Simulation summary

According to PET-OMat-S (machine-learned potential), HfNbCr2Mo4 (P4/mmm) (-1% uniaxial strain along [001]) has an energy relative to the unstrained cell of 1.123 meV/atom and a uniaxial stress, positive in tension of -2.379 GPa.

At the revPBE level, cubic CsO4Cl (F-43m, cubic) (+3.6% isotropic strain within the (111) plane) shows an energy relative to the unstrained cell of 2.408 meV/atom and a mean in-plane stress, positive in tension of 0.441 GPa.

At the PET-MAD-S 1.6 (machine-learned potential) level, TiSi2-type RuAl2 (-1% [100] uniaxial strain) shows an energy relative to the unstrained cell of 1.369 meV/atom and a uniaxial stress, positive in tension of -3.227 GPa.

At the PBE level, Al3 Cu1 Pt1 (P3m1, trigonal) (+2% isotropic strain within the (0001) plane) (remark: doubtful) shows an energy relative to the unstrained cell of 9.762 meV/atom.

According to MACE-MPA-0 (machine-learned potential), SnGe2SeTe2 (Imm2) (+3.6% biaxial strain in the (001) plane, other dimensions held) has an energy relative to the unstrained cell of 20.53 meV/atom and a mean in-plane stress, positive in tension of 2.974 GPa.

At the PET-OMat-S (machine-learned potential) level, cubic dicalcium germanide (+4.5% isotropic strain within the (001) plane) shows an energy relative to the unstrained cell of 31.25 meV/atom and a mean in-plane stress, positive in tension of 3.386 GPa.

At the PBE level, tetragonal SZO (under uniaxial strain of -3% in the [110] direction, other dimensions fixed) shows an energy relative to the unstrained cell of 10.94 meV/atom and a uniaxial stress, positive in tension of -8.479 GPa.

At the EAM (force field) level, Al1 Mo6 Pt1 (P-4m2, tetragonal) (-3% [100] uniaxial strain) shows an energy relative to the unstrained cell of 15.86 meV/atom and a uniaxial stress, positive in tension of -10.55 GPa.

According to MACE-MPA-0 (machine-learned potential), As4 Ba1 Fe4 K1 (C2/m, monoclinic) (+0.75% isotropic strain within the (100) plane) has an energy relative to the unstrained cell of 0.626 meV/atom and a mean in-plane stress, positive in tension of 0.678 GPa.

At the PET-OMat-S+D3(BJ) (machine-learned potential) level, lithium hydroxide (LiOH) (P4/nmm, tetragonal) (+1% isotropic strain within the (001) plane) shows an energy relative to the unstrained cell of 0.488 meV/atom and a mean in-plane stress, positive in tension of 0.883 GPa.

According to PET-OMat-S (machine-learned potential), alarsite (aluminum arsenate) (+3% isotropic strain within the (0001) plane) has an energy relative to the unstrained cell of 4.743 meV/atom and a mean in-plane stress, positive in tension of 1.683 GPa.

At the PET-MAD-S 1.6 (machine-learned potential) level, Mg1 Na1 P1 (P63mc, hexagonal) (+2.25% biaxial strain in (0001), no Poisson relaxation) shows an energy relative to the unstrained cell of 9.544 meV/atom and a mean in-plane stress, positive in tension of 2.599 GPa.